Task: estimate the DFT (PBEsol) result for HfZr [#164].
Answer: enthalpy of formation 0.00 eV/atom